formula; symmetry; case; theory; result
(V0.625Mn0.375)2O5; Pmmn; disordered solid solution; r2SCAN+rVV10; "net spin magnetic moment per atom 0.00 μ_B/atom; V/V_Vegard − 1 0.1 %"
SrRuAsO6; P-31m; disordered solid solution; DFT-r2SCAN; net spin magnetic moment per atom 0.00 μ_B/atom
Zr0.625Ru0.375O2; Pbcn; disordered solid solution; DFT-r2SCAN; net spin magnetic moment per atom 0.00 μ_B/atom
Ni0.938Zn0.062O; Fm-3m; disordered solid solution; r2SCAN+U; net spin magnetic moment per atom 0.00 μ_B/atom